Calculated properties

When a surface Al atom (bonded to 3 N, and to Cl of the adsorbate; 1.7 Å below the adsorbate-free surface's top heavy atom) beside reacted SiMe3Cl (split into C3H9Si (on F) and Cl (on Al)) on AlN(0001) with 3/4 ML of F (1 ML = one per top-layer Al atom) (surface coverage 1.00 nm⁻²) is calculated with r2SCAN ΔSCF on r2SCAN+rVV10 geometries (remark: its lab check passed, but had no case like this; the slab has an unscreened polarization field; other products may be lower), the final-state (screening) part of the Al 2p3/2 shift (relative to the substrate's own line) is 0.13 eV.